Simulation summary

Q: What does HSE06 on r2SCAN+rVV10 geometries give for layered hexagonal ZnO, held flat, with La substituted on 4.17% of cation sites and 2.08% of cation sites left vacant for charge compensation (0 GPa, Zn45La2O48 quasirandom supercell, single configuration) (remark: this method missed its lab check)?
A: The calculated band gap (counting any defect levels) is 2.73 eV.

Q: What does RPBE on r2SCAN geometries give for one impact of a neutral 15 eV Ar atom on initially clean W(110) carrying 14.2 O per square nanometre (incident along the normal, aimed at a point 0.1 Å from the middle of the widest gap between the top atoms, on a line that passes 1.47 Å from O 1.2 Å above the top and 1.59 Å from O 1.2 Å above the top, slab at 0 K, at the moment of the greatest force on the projectile) (remark: not checked against measurements; one trajectory, not a mean)?
A: The potential energy (relative to the slab at rest and the projectile far away) is 11.74 eV.

Q: What does r2SCAN with half a core hole give for an O atom (of a hydroxyl; neighbours In at 2.07 Å (which has 5 O), In at 2.14 Å (6 O); H at 0.976 Å; 0.98 Å from the defect) at interstitial H (charge +1; as a hydroxyl; nearest metals In at 2.6 Å, Ga at 2.6 Å, In at 2.8 Å, In at 3.1 Å and In at 3.1 Å) in amorphous In-Ga-Zn-O (In:Ga:Zn = 3:2:1) (spectrum broadened by 1 eV, photon energies calibrated using the experimental ZnO peak) (remark: such values missed their lab check; a learned potential made the glass; includes a lasting rearrangement of the glass)?
A: The onset of the O K-edge absorption (where the cross-section reaches 0.25 Mb) is 533.04 eV, the centroid of the O K-edge absorption (over 528 to 548 eV) is 539.93 eV, the peak energy of the O K-edge absorption (1st of 2 peaks) is 534.6 eV and the peak energy of the O K-edge absorption (2nd of 2 peaks) is 539.2 eV.

Task: estimate the r2SCAN on HSE06 geometries result for substitutional Au on the Al site in α-aluminum oxide (charge +1, spin 1/2, about C1 symmetry, nucleus: Au with 6 O at 1.97 to 2.16 Å, part of the defect and with the most spin).
Answer: net spin on the atom (in its Voronoi cell) 0.404 electrons

Task: estimate the transition-state theory on HSE06//r2SCAN+rVV10 with r2SCAN+rVV10's prefactor result for an isolated Ti adatom on the bare InP(110) surface (remark: the same calculation in r2SCAN+rVV10 missed its lab check on barriers; the adatom is metastable, as it's lower once it enters or rearranges the surface; it lies within the top layers, so is no ordinary adatom; assumes that the spin changes freely along the path).
Answer: rate per path of hopping in the second easiest direction (25 °C) 2.1e-10 s⁻¹, rate per path of hopping in the second easiest direction (100 °C) 7.9e-06 s⁻¹, rate per path of hopping in the second easiest direction (250 °C) 1.3 s⁻¹ and rate per path of hopping in the second easiest direction (400 °C) 1100 s⁻¹

Q: What does PW6B95-D3(BJ)//ωB97X-D3(BJ) give for the gas-phase ligand exchange Pt(acac)2 + Al(CH3)2Cl → Pt(acac)Cl + Al(acac)(CH3)2 (acac: acetylacetonate) (remark: not checked against measurements)?
A: The reaction enthalpy at 298 K is 15.3 kJ/mol.

Task: estimate the RPBE ΔSCF on r2SCAN+rVV10 geometries result for an F atom (in F4Mo; bonded to Mo, and to Ta of the surface; one of 4 alike) of reacted MoF6 (split into F4Mo (on Ta) and 2 × F (on Ta)) on bare Ta(110) (coverage 0.81 per nm²) (remark: not checked against measurements; other products may be lower).
Answer: core-level F 1s binding-energy shift (relative to F bonded to Mo in gaseous MoF6, after adding the adsorbate-free surface's work function) -3.67 eV

Q: What does r2SCAN+rVV10 give for a surface Mo atom (bonded to 10 Mo, and to C of the adsorbate; level with the adsorbate-free surface's top heavy atom; one of 3 alike) beside intact adsorbed Mo(C6H6)2 on uncovered (110) face of molybdenum (coverage 0.89 × 10¹⁴ cm⁻²) (remark: partly dissociated, with a bond stretched by over 18%)?
A: The shortest bond length Mo-Mo is 2.64 Å, the longest bond length Mo-Mo is 3.19 Å and the bond length Mo-C (to the adsorbate) is 2.46 Å.

Task: estimate the r2SCAN+rVV10 result for the reaction Si-O + HBr → Si-Br + H-O of one molecule with one Si-O bond in a-SiO2 (normal density, bond-switching model) (local geometry of one site selected for a low transition state: Si–O 1.64 Å, Si–O–Si 113°, 4 O nearest neighbours at the attacked Si, 2 Si at the leaving O) (remark: this method missed its lab check on reaction energies; the glass is a bond-switching model).
Answer: reaction energy (from the free gas and the empty glass, negative if favourable) 0.49 eV

Task: estimate the PBEsol on HSE06 geometries result for Fe on Hf's site in HfSiO4 [I41/amd] (charge -1, spin 5/2, about D2d symmetry, nucleus: O with 1 Si at 1.62 Å, 1 Fe at 2.07 Å and 1 Hf at 2.23 Å, 2.07 Å from the atom with the most spin, mean of 4 alike) (remark: the sign means little, as η is near 1).
Answer: quadrupole coupling eQVzz/h of ¹⁷O 2.91 MHz

Task: estimate the r2SCAN-D4/SMD//B3LYP-D4 result for the wet-etch step in which HF2⁻, with NH4⁺ present, breaks the Si-Si bond of SiF-Si at a corner of a ten-atom silicon cluster terminated by H (cluster model of the (111) Si face), in aqueous solution (associative mechanism, 3 additional explicit waters, preformed etchant complex at 1 mol/L) (remark: this method missed its lab check).
Answer: Gibbs energy barrier at 25 °C (largest rise from the reactants or any minimum reached first) 88.0 kJ/mol and log10 of the Eyring rate per bond in s⁻¹ (25 °C, 1 mol/L of preassociated etchant) -2.6

Task: estimate the HSE06 hybrid DFT result for substitutional Mo on the Ti site in rutile titania [P42/mnm, no. 136] (charge 0, spin 1, about C2h symmetry, nucleus: Ti with 6 O at 1.93 to 2.00 Å, 3.59 Å from the atom with the most spin, mean of 2 alike) (remark: hardly checked against measurements for such a metal).
Answer: isotropic ⁴⁷Ti hyperfine coupling a -1.90 MHz and axial ⁴⁷Ti hyperfine coupling b (A∥ = a + 2b) -0.30 MHz

Task: estimate the r2SCAN meta-GGA result for α-Ga2O3 (R-3c) with Mo/(Mo+Ga) = 3.12% (1.3×10²¹ cm⁻³) (periodic dopants in charge state q = 0, undoped lattice parameters from r2SCAN, w/o SOC) (remark: not checked against measurements).
Answer: magnetic moment per dopant 3 μB, magnetic moment on Mo 2.48 μB and magnetic moment on Mo's neighbors 0.13 μB

Task: estimate the r2SCAN meta-GGA result for an O atom (bonded to 3 Ga; 3.89 Å from the defect) at an O vacancy (charge +2; the missing O was bonded to 3 Ga; nearest metals Ga at 1.5 Å, Ga at 2.0 Å, Ga at 2.8 Å, Ga at 3.0 Å and Ga at 3.4 Å) in a-GaZnO (Ga:Zn = 5:1) (remark: not checked against measurements; a learned potential made the glass; without the cell's charged background, about 0.2 eV higher per unit of positive charge; with the core hole its sign may differ).
Answer: initial-state O 1s binding-energy shift (relative to its element's mean in the defect-free film) 0.25 eV and initial-state O 1s binding-energy shift (relative to the same atom without the defect) 0.52 eV

Task: estimate the r2SCAN meta-GGA result for one F atom replacing one O atom in amorphous In-Ga-Zn oxide (In:Ga:Zn atomic ratio 1:3:6) (on a host O site, original nearest neighbours Ga (1.87 Å), Ga (1.95 Å), Zn (1.99 Å) and Zn (2.33 Å)) (remark: a learned potential made the glass; not checked against measurements; one site in one model).
Answer: Fermi level, counted upwards from the conduction band minimum, at which the ion takes two electrons and parts into a neutral O vacancy and a distant ion (charge +1) 0.62 eV

Task: estimate the HSE06 on r2SCAN geometries result for an O atom (bonded to 1 In and 2 Ga; 2.91 Å from the defect) at interstitial H (charge +1; as a hydroxyl; nearest metals Ga at 2.3 Å, Ga at 2.5 Å, Ga at 2.6 Å, In at 2.8 Å and In at 2.9 Å) in a-InGaO (In:Ga = 1:2) (remark: such values missed their lab check; a learned potential made the glass).
Answer: quadrupole coupling C_Q of ¹⁷O 6.22 MHz